crystal; space group; case; theory; remark; result
manganese(II) hexafluorotitanate (MnTiF6); R-3; -; PBEsol; -; "elastic constant C44 24.30 GPa; largest spin moment on one atom 4.288 μB; Poisson's ratio (Hill average) -0.038; longitudinal speed of sound in a polycrystal 3.470 km/s; transverse speed of sound in a polycrystal 2.498 km/s; elastic Debye temperature 329.5 K"
Zn3Pt4Cd; I4/mmm; -; MACE-MPA-0 (machine-learned potential); -; "elastic constant C44 62.94 GPa; Poisson's ratio (Hill average) 0.341; longitudinal speed of sound in a polycrystal 4.014 km/s; transverse speed of sound in a polycrystal 1.972 km/s; elastic Debye temperature 265.4 K"
C5As4; R3c; -; PET-MAD-S 1.6+D3(BJ) (machine-learned potential); doubtful: the cell is unstable against strain in DFT; "elastic constant C44 6.98 GPa; Poisson's ratio (Hill average) 0.096"
FePtNi2; P4/mmm; -; EAM (force field); -; "elastic constant C44 97.80 GPa; Poisson's ratio (Hill average) 0.365; longitudinal speed of sound in a polycrystal 4.507 km/s; transverse speed of sound in a polycrystal 2.080 km/s; elastic Debye temperature 308.3 K"
Al2SnNi4Y; R-3m; -; MACE-MPA-0 (machine-learned potential); -; "elastic constant C44 27.03 GPa; Poisson's ratio (Hill average) 0.335; longitudinal speed of sound in a polycrystal 4.518 km/s; transverse speed of sound in a polycrystal 2.250 km/s; elastic Debye temperature 299.3 K"
BiZnCaSb; I4/mmm; cell parameters taken from SrZnBiSb; r²SCAN; -; "elastic constant C44 8.16 GPa; Poisson's ratio (Hill average) 0.289; longitudinal speed of sound in a polycrystal 2.828 km/s; transverse speed of sound in a polycrystal 1.540 km/s; elastic Debye temperature 166.4 K"
Cd2Pt2Mg3; R-3m; cell parameters taken from Mg3Pt2In2; PET-OMat-S (machine-learned potential); -; "elastic constant C44 19.05 GPa; Poisson's ratio (Hill average) 0.414; longitudinal speed of sound in a polycrystal 3.427 km/s; transverse speed of sound in a polycrystal 1.315 km/s; elastic Debye temperature 164.6 K"
Hg2Cu2Ca3P4; P-3m1; -; PBEsol; -; "elastic constant C44 25.81 GPa; Poisson's ratio (Hill average) 0.278; longitudinal speed of sound in a polycrystal 4.481 km/s; transverse speed of sound in a polycrystal 2.487 km/s; elastic Debye temperature 305.3 K"